Simulation summary

compound	theory	remark	result
TiRe/6H-SiC(0001) Schottky contact	r2SCAN with HSE06 band edges	this method failed its lab check	n-type Schottky barrier 0.30 eV; p-type Schottky barrier 2.61 eV
LiCl(110) (rock salt type)–CuAu(101) interface	r2SCAN+rVV10 with HSE06 band edges	-	n-type Schottky barrier 4.13 eV
NiSb/c-BN(110) Schottky contact	r2SCAN with HSE06 band edges	this method failed its lab check	n-type Schottky barrier 2.72 eV; p-type Schottky barrier 3.06 eV
Chevrel-phase Mo3Te4(10-11) on orthorhombic ScAlN2(010) [wurtzite (10-10)]	r2SCAN+rVV10 with HSE06 band edges	this method failed a lab check: a barrier's change between two metals on one substrate	n-type Schottky barrier 2.80 eV; p-type Schottky barrier 1.41 eV
cubic YP(100) on tetragonal Ga2AsP(001) [zincblende (100)]	r2SCAN+rVV10 with HSE06 band edges	this method failed a lab check: a barrier's change between two metals on one substrate	n-type Schottky barrier 1.71 eV; p-type Schottky barrier 0.05 eV
Au3Cu/GaAs(100) Schottky contact	r2SCAN with HSE06 band edges	this method failed its lab check	n-type Schottky barrier 0.73 eV; p-type Schottky barrier 0.49 eV
Pm-3m YPt3(110) on R3c BiFeO3(11-20)	r2SCAN+rVV10 with HSE06 band edges	this method failed a lab check: a barrier's change between two metals on one substrate	n-type Schottky barrier 1.26 eV; p-type Schottky barrier 2.12 eV
Mo2B on AlN(10-10)	r2SCAN with HSE06 band edges	this method failed its lab check	n-type Schottky barrier 2.78 eV; p-type Schottky barrier 2.83 eV
Zr3Ir/Si(110) Schottky contact	r2SCAN with HSE06 band edges	this method failed its lab check	n-type Schottky barrier 0.21 eV; p-type Schottky barrier 0.91 eV
trigonal TiTe2(0001) on cubic Sc2O3(110)	r2SCAN+rVV10 with HSE06 band edges	this method failed a lab check: a barrier's change between two metals on one substrate	n-type Schottky barrier 3.80 eV; p-type Schottky barrier 1.88 eV
C2/m TaSb2(001) on P-4m2 AlInAs2(100) [zincblende (110)]	r2SCAN+rVV10 with HSE06 band edges	this method failed a lab check: a barrier's change between two metals on one substrate	n-type Schottky barrier 0.79 eV; p-type Schottky barrier 0.61 eV
Hf2Pd/Ge(110) Schottky contact	r2SCAN with HSE06 band edges	this method failed its lab check	n-type Schottky barrier 0.52 eV; p-type Schottky barrier 0.13 eV